Simulation summary

InGa2AsSb2 in P3m1 (-4.5% biaxial strain in the (10-10) plane) was studied in DFT-HSE06 (remark: without LO-TO splitting), where its top zone-centre optical mode equals 241 1/cm. Within HSE06+D3(BJ), triclinic NbSnS2Se2 in No. 2 is found to have an average volume per atom of 21.7 Å³ per atom. Within DFT-HSE06, quaternary Heusler MnCoNiSn in No. 216 is found to have an average volume per atom of 14.1 Å³ per atom. Within DFT (LDA), monoclinic SnPbGe3Si3 in No. 6 is found to have an average volume per atom of 23.7 Å³ per atom. trigonal ordered Zn0.5Hg0.5Se in No. 156 (with the lattice vectors of CdHgSe2) was studied in DFT-HSE06, where its calculated direct band gap equals 0.429 eV. orthorhombic Ti2TaSi6 in No. 21 was studied in DFT-HSE06, where its DOS within ~0.2 eV of EF equals 0.228 states/eV per atom. monoclinic CsH2N in No. 8 (-1% biaxial strain parallel to (100)) was studied in PET-MAD-S 1.6 (machine-learned potential) (remark: doubtful: it relaxed to a cell whose proportions differ from the given one's by over 8%), where its lowest zone-center optical phonon frequency (negative if imaginary) equals 84.22 1/cm. tetragonal GaAl2As2Sb in No. 119 was studied in PET-OMat-S (machine-learned potential), where its C44 equals 42.60 GPa, its Poisson's ratio (Voigt–Reuss–Hill average) equals 0.254, its empirical Vickers hardness estimate equals 5.076 GPa, its longitudinal acoustic velocity (polycrystalline average) equals 4.898 km s⁻¹, its transverse wave speed cT in a polycrystalline solid equals 2.815 km s⁻¹ and its ΘD (elastic) equals 315.0 K. Within DFT-HSE06, LaNiAl4Ge2 in R-3m (remark: without LO-TO splitting) is found to have a top zone-centre optical mode of 330 1/cm. rhombohedral Na2TaBiO6 in No. 146 (at 4 GPa) was studied in DFT-r2SCAN, where its calculated E_gap equals 2.02 eV. tetragonal Na3Hg2In3Te8 in No. 81 was studied in r²SCAN+SOC, where its calculated E_gap equals 0.70 eV. Within DFT-PBEsol, orthorhombic Fr3CsBr4Cl4 in No. 38 is found to have a shear modulus (VRH average) of 4.72 GPa, an E_Hill of 12.13 GPa, a largest normal-mode wavenumber at the simulation cell's Brillouin-zone center of 240.8 1/cm, a mixing enthalpy with respect to C2/m FrBrCl and C2/m CsBrCl of 0.483 meV per atom, a Poisson's ratio (Voigt–Reuss–Hill average) of 0.284 and a longitudinal acoustic velocity (polycrystalline average) of 1.926 km s⁻¹. Within DFT-r2SCAN, tetragonal Fe2IrAl3 in No. 123 is found to have a DOS within ~0.4 eV of EF of 0.611 states/eV per atom, a spin polarisation near the Fermi level of -67.33 % and a largest single-site spin moment (m_max) of 0.739 μB. Within PET-MAD-S 1.6 (machine-learned potential), cristobalite-type PNO in No. 24 is found to have a lowest zone-center optical phonon frequency (negative if imaginary) of 221.1 1/cm, an average lattice thermal conductivity at 300 K of 53.36 W/(m·K) and a Tr(κL)/3 at 300 K with zero isotopic mass variance of 53.43 W/(m·K). Within DFT-HSE06, tetragonal LuSc3S4F4 in No. 107 (+0.75% biaxial strain parallel to (110)) is found to have a calculated E_gap of 1.69 eV. Within OFR2, hexagonal Ca2LaSi6 in No. 191 is found to have an average volume per atom of 20.6 Å³ per atom.